Simulation summary

compound, symmetry, case, functional, remark, result
OH-covered m-HfO2(001) with 7.6 nm⁻² bridge-bonded OH, -, "etch step *Hf + *OH + HF(g) + NH3(g) → *Hf-F + H2O(g) + NH3(g) (HF turning OH into H2O, with NH3 as the proton's relay), surface unit cell of 1.06 nm²", HSE06-D3(BJ)//r2SCAN+rVV10, not checked against measurements; a barrierless path may exist; a better way to the gas may need less; a higher saddle may lie on the way; the saddle covers only a later part of the step, largest cumulative energy rise from any state to a later one on the reaction and desorption pathway 2.30 eV
S vacancy with added NH near the interface of amorphous HfO2 on single-layer WS2, -, d = 1.5 Å from interface 1 into ML WS2, HSE06+D3(BJ), one site in one model; the passivant doesn't stay bonded at the defect; this method missed its lab check, "isotropic N-14 hyperfine coupling constant of the atom with the largest spin density, charge state +1 23.8 MHz"
CuCl (110) surface, -, "reaction Cu* + Cl* + Hhfac(g) → Cu vacancy + Cu(hfac)(g) + HCl(g) at a top Cu atom (originally bonded to 3 Cl), surface unit cell of 1.60 nm²", r2SCAN+rVV10, "this method missed its lab check on which materials etch; the whole slab distorted, so it may not be the real surface", "overall reaction energy, normalised to the number of atoms removed 2.89 eV"
heavily doped AlAs (F-43m) with 1.56% substitution of Al by Ge ([Ge] = 3.4×10²⁰ cm⁻³), -, "regularly spaced neutral dopants, constrained to the pristine r2SCAN cell, no SO coupling", LAK on r2SCAN geometries, not checked against measurements, "calculated average majority-spin in-gap impurity band energy relative to the VBM 1.85 eV; calculated onset of the in-gap majority-spin impurity band (VBM set to zero) 1.58 eV; calculated majority-spin in-gap impurity band maximum above the valence band edge 1.92 eV; occupation of the spin-up (majority) impurity band in the bandgap 98 %; in-gap IB weight on Ge (majority spin, ↑) 30 %; projection of the spin-up (majority) in-gap impurity band onto the atoms adjacent to Ge 45 %"
reaction Ni(dmap)2(g) + 3/2 [Al(CH3)2Cl]2(g) → NiAl(s) + 1/2 Al(dmap)(CH3)2(g) + 3/2 Al(dmap)Cl2(g) + 5 CH3(g), -, dmap: 1-dimethylamino-2-propoxide, ωB97M(2) with measured sublimation enthalpies and rev-vdW-DF2's formation energy of the solid, the same calculation in ωB97M-V missed its lab check, enthalpy of reaction at 298 K 5.87 eV
transition state for diffusion of F into the Mo/Si-terminated tetragonal MoSi2(110) surface, -, "fluorine at 1.9 atoms/nm², between the lowest-energy surface site and the lowest-energy site 2.15–4.3 Å deep", rev-vdW-DF2, the saddle leads to a state with a displaced host atom, perpendicular height of fluorine measured from the outermost atoms of the clean surface -2.79 Å; shortest F–Si distance 1.86 Å; shortest F–Mo distance 2.16 Å; QTAIM charge of F -0.90 e
(10-10) surface of AlN with one NH2 group bonded to each outermost aluminum and one hydrogen atom to each outermost nitrogen, -, "band of the wag of NH2 bonded to Al (mixed with the rock of NH2 bonded to Al; the higher in wavenumber of 2 such; one mode per cell) at the reacting site after the step N-H* + HfCl4 → N-HfCl3* + HCl, 0.9 nm² supercell", rev-vdW-DF2, not checked against measurements; the product may have lower forms, IR band intensity per simulation cell (electric field along the surface normal) 1.6 km/mol
"bare Si(100), with buckled dimers (p(2×2))", -, "C atom (in C12H29N3Ta; bonded to 3 H and C; 4.4 Å above the adsorbate-free surface's top heavy atom; one of 5 alike) of reacted Ta(NtBu)(NEt2)3 (split into C12H29N3Ta (on Si) and C4H10N (on Si)), coverage 0.42 per nm²", r2SCAN ΔSCF on r2SCAN+rVV10 geometries, not checked against measurements; other products may be lower, "core-level C 1s binding-energy shift (relative to C bonded to 3 H and C in gaseous Ta(NtBu)(NEt2)3, a weighted mean over 9 such atoms) 0.70 eV; initial-state part of the C 1s shift (relative to C bonded to 3 H and C in gaseous Ta(NtBu)(NEt2)3, a weighted mean over 9 such atoms) 1.78 eV; final-state (screening) part of the C 1s shift (relative to C bonded to 3 H and C in gaseous Ta(NtBu)(NEt2)3, a weighted mean over 9 such atoms) -1.08 eV"
amorphous In-Ga-Zn-O (In:Ga:Zn = 1:1:4), -, "interstitial H (charge 0; as H on metal; nearest metals Zn at 1.8 Å, Zn at 1.9 Å, Zn at 2.9 Å, Zn at 2.9 Å and Ga at 3.2 Å)", HSE06, not checked against measurements; a learned potential made the glass, "formation energy of this charge state above the mean of its two neighbours, positive if never stable, hydride only at -1 2.03 eV"
aqueous-phase [Y(H2PO4)2(H2O)6]+, -, "square antiprismatic, singlet, ligand bound by 2 phosphoryl O, protonated at phosphoryl O ×4; ligand, in any protonation state: phosphate", ωB97M-V/SMD//B3LYP-D4 with no outer waters, -, intrinsic atomic orbital partial charge on yttrium 1.43 e; average net charge per H2PO4 ligand from IAO population analysis -0.66 e; average H2O ligand charge (IAO) 0.15 e; q_IAO(most positive H) 0.440 e
"Ce-doped Zn2SnO4 (P4122), 6.25% Ce_Zn, 1.5×10²¹ cm⁻³", -, "neutral dopant in a periodic supercell, site coordinated by 4 O, undoped r2SCAN lattice parameters, site symmetry 2, without SOC", HSE06 on r2SCAN geometries, not checked against measurements, "M_rms·V_cell for dopant scattering of electrons (q = 0.81 Å⁻¹, states 1.69 eV from Ec) 2 eV Å³"
heavily doped AlP (F-43m) with 3.12% substitution of Al by Sn ([Sn] = 7.6×10²⁰ cm⁻³), -, "regularly spaced neutral dopants, constrained to the pristine r2SCAN cell, no SO coupling", HSE06 on r2SCAN geometries, this method missed its lab check, calculated doped-minus-undoped band gap difference using the host-like band edges -0.038 eV
missing O atom near the interface of a GeO2 film on Ge(001), -, "5.1 Å into the amorphous GeO2 from interface 2, total charge 0, reaction: Ge-Ge + a free H atom → Ge• + H-Ge, or a bridge of H", HSE06, one path at one site in one model; not checked against measurements, saddle-point energy relative to the neutral site and a free H atom 0.04 eV; final-state energy relative to the neutral site and a free H atom -2.23 eV
short-circuited Mo(110)/Hf0.5Zr0.5O2(001)/Mo(110) capacitor with a polar Pca2_1 film, -, "film of 8 cation layers, cation-ordered alloy, lattice-matched bcc Mo, sharp interfaces and one domain, cubic fluorite as the P = 0 reference, first metal plane of the top electrode made of Ta", TASK on r2SCAN+rVV10 geometries, not checked against measurements, "up-minus-down polarization difference in n-type SBH, averaged over both electrodes -0.01 eV"
"bare, distorted (100) surface of cubic TaN", -, "C atom (bonded to H and 3 F) of intact adsorbed CHF3, at a coverage of 0.65/nm²", r2SCAN ΔSCF on r2SCAN+rVV10 geometries, "its lab check passed, but had no case like this; the thin slab distorts; the surface is metastable, as it has a lower form; the slab is probably too thin, so it may be 0.4 eV off", "binding energy of the C 1s photoemission line (zero at the Fermi level, calibrated using one measured line) 293.08 eV"
pristine gold (111) substrate, -, "Cl atom (in Cl4Mo; bonded to Mo, and to Au of the surface; one of 2 alike) of the adsorbed product of the step MoCl5 → MoCl4* + Cl*, at a coverage of 0.86/nm²", RPBE ΔSCF on r2SCAN+rVV10 geometries, "its lab check passed, but had no case like this; the real surface's full reconstruction is left out; the product may have lower forms", "binding energy of the Cl 2p3/2 photoemission line (zero at the Fermi level, calibrated using one measured line) 197.67 eV"
reaction MoH2Cp2* → MoHCp2* + H* on Mo(321) precovered with 1.8 (Cp) per nm², -, 1.67 nm² surface supercell, rev-vdW-DF2, this method missed its lab check on clean surfaces' barriers, "ETS(covered) − ETS(clean), both relative to the gas phase 1.13 eV"
gas-phase reaction e + Fe(CO)4(PF3) → CO⁺ + Fe(CO)3(PF3) + 2e, -, -, B2GP-PLYP-D3(BJ)//ωB97X-D3(BJ), not checked against measurements; the double hybrid and the other functionals disagree; a ground state's spin is unsure; spin-contaminated, thermochemical threshold Eth(0 K) 17.25 eV
low-density a-InGaZnO4 model with ρ = 5.24 g·cm⁻³, -, "In atom (with a share of the trapped electrons; neighbours O at 2.14, 2.14, 2.14 and 2.61 Å; nearest metal In at 2.86 Å; 1.62 Å from the defect) at an O vacancy with one H 2.6 Å away (charge -1; as H on metal; the missing O was bonded to 2 In and 2 Zn; the metals nearest to the vacant site are In at 1.6 Å, In at 2.0 Å, Zn at 2.2 Å, Zn at 2.3 Å and Ga at 3.4 Å)", r²SCAN, "such values missed their lab check, which had only other elements; a learned potential made the glass; metals trap two of the electrons, and in HSE06 such forms are almost never as stable as charge +1", ¹¹⁵In C_Q -337 MHz; electric field gradient asymmetry parameter 0.39
gas-phase conversion of Ta(CH3O)I4 to Ta(CH3O)2I3 via protonolysis by CH3OH with release of HI, -, -, ωB97M-V//ωB97X-D3(BJ), this method missed its lab check on transition metals' reaction enthalpies, "298 K reaction enthalpy -57.3 kJ/mol; ΔrG(100 °C, 1 bar) -48.1 kJ/mol; ΔrG(200 °C, 1 bar) -45.7 kJ/mol; ΔrG(300 °C, 1 bar) -43.4 kJ/mol; ΔrG(400 °C, 1 bar) -41.3 kJ/mol"
nickel disilicide (NiSi2), Fm-3m, "vacancy-mediated silver diffusion, Si sublattice, paired with V_Si, rich limits at the elemental references or the onset of spontaneous vacancy formation, other compounds not considered", RPBE on r2SCAN geometries, the same calculation in r2SCAN missed its lab check; an upper bound; diffusion in real samples may be far faster, diffusion activation energy at the equilibrium vacancy concentration under Ni-rich conditions 1.49 eV; diffusion activation energy at the equilibrium vacancy concentration under Si-rich conditions 1.95 eV
interstitial carbon near the interface of nitridated SiO2 on 4H-polytype SiC(11-20), -, "0.9 Å into the 4H-SiC from interface 2, bonded to 1 O at charge +2, bonded to 1 N + 3 Si at charge -2", r²SCAN, one site in one model; not converged with the cell's size; its depth differs with its charge; the same calculation in HSE06 missed its lab check, effective U for charge state +1 0.85 eV
the reaction HfHCl2* → HfHCl* + Cl* on Hf/N-terminated HfN(100), -, -, rev-vdW-DF2, this method missed its lab check, activation energy from the adsorbed reactant 0.72 eV
amorphous In-Ga-Zn-O (In:Ga:Zn = 5:1:3), -, "In atom (bonded to 5 O; to 6 O without the defect; 3.91 Å from the defect) at an O vacancy (charge +2; the missing O was bonded to 3 In and 1 Zn; nearest metals Zn at 2.1 Å, In at 2.5 Å, In at 2.6 Å, In at 2.8 Å and Zn at 3.1 Å)", HSE06 on r2SCAN geometries, "such values missed their lab check, which had only other elements; a learned potential made the glass; includes a lasting rearrangement of the glass", ¹¹⁵In C_Q -297 MHz
hydroxylated (101) face of α-cristobalite SiO2 with 4.9 OH nm⁻² present as single silanols, -, "band of the O-H stretch of weakly hydrogen-bonded OH bonded to Si (one mode per cell) at the reacting site before the step O-SiMe3* + ZnEt2 → O-ZnEt* + SiMe3Et (earlier: SiMe3(NMe2) binds at O-H and loses NMe2 as HNMe2), 1.6 nm² supercell", PBEsol, such values missed their lab check in r2SCAN+rVV10, harmonic frequency 3601 cm-1
pristine (111) facet of Ni, -, "ordered monolayer of the thiol C11H22S (R-SH → RS* + ½ H2, R = undec-10-enyl), Γ = 4.81 molecules nm⁻², 1/cell", BEEF-vdW on rev-vdW-DF2 geometries, this kind of calculation missed its lab check; such changes were mostly too negative, ΔWF upon coating -1.58 eV
"hydroxylated hexagonal La2O3(0001), with 10.0 OH per nm²", -, "surface O atom (bonded to O and 5 La; 3.5 Å below the adsorbate-free surface's top heavy atom) beside reacted F2 (split into 2 × F (on La)), coverage 0.83 per nm²", PBEsol ΔSCF on r2SCAN+rVV10 geometries, "its lab check passed, but had no case like this; one of several forms of this termination; the surface is metastable, as it has a lower form; the substrate's O line converged slowly; other products may be lower; a little less sure, as it converged slowly", binding energy offset of the oxygen 1s photoemission peak from the substrate's own peak 3.00 eV
cobalt disilicide (CoSi2), Fm-3m, "decohesion at a (111) layer of interstitial carbon atoms, fluorite lattice, C sheet at 2.05 per nm² = 1 per 4 2D primitive cells, neutral cell, interplanar spacing at the cut 1.53 Å, Si termination on both cleaved faces", r²SCAN, not checked against measurements, "change in relaxed work of separation per C atom (bulk-to-surface segregation energy, negative if embrittling) -1.08 eV; relative shift of the relaxed separation work from the pure-crystal value -10.6 %; ideal work of separation to form two relaxed surfaces 3.00 J/m²"
bare Pt(111), -, "C atom (in CO; bonded to O, and to 3 Pt of the surface) of the adsorbed product of the step Ni(CO)4 → Ni(CO)3* + CO*, coverage 0.94 per nm²", PBEsol ΔSCF on r2SCAN+rVV10 geometries, not checked against measurements; the program warned about the relaxation's electronic state; the product may have lower forms, "C 1s CLS with the bare substrate's work function added, vs. gaseous Ni(CO)4 (C site bonded to O and Ni) -2.29 eV"
reaction Rh(MeCp)(chd)* → Rh(cyclo[CH2CHCHCHCHCH])(MeCp)* + H* on Rh(111) precovered with 7.6 CO per nm², -, "1.57 nm² cell, chd: 1,3-cyclohexadiene", r2SCAN+rVV10//rev-vdW-DF2, "the same calculation in rev-vdW-DF2 missed its lab check on clean surfaces' barriers; the barrier may be too high, as the path starts above the reactants' lowest state; the slab's lower magnetic state isn't used", "activation energy from the adsorbed reactant 0.99 eV; ETS(covered) − ETS(clean), both relative to the gas phase -0.67 eV"
ScAl, Pm-3m, "freestanding [111]-oriented nanowire, 1 nm in diameter,, 24 atoms per unit cell, composition Al12Sc12", r²SCAN, "partly reconstructed from the ideal cut; magnetic here, unlike the bulk, perhaps spuriously", "electronic DOS per atom at the Fermi energy (smearing applied, Fermi energy in the bandgap) 0.197 states/(eV atom)"
OH-terminated GaN(0001) with H2O replacing OH on one in four of the top Ga atoms, -, "Cl atom (bonded to Ga of the surface; accepting an H bond from O) of reacted SiMe3Cl (split into C3H10OSi (with OH from the slab, with no bond to the surface) and Cl (on Ga)), at a coverage of 0.95/nm²", PBEsol ΔSCF on r2SCAN+rVV10 geometries, "its lab check passed, but had no case like this; the slab has an unscreened polarization field; the surface is metastable, as it has a lower form; the slab's own field lowers the top's lines by roughly 0.2 eV against the substrate's; other products may be lower", "Cl 2p3/2 binding energy (referenced to the vacuum level of the adsorbate-free surface, calibrated to one measured line) 203.50 eV"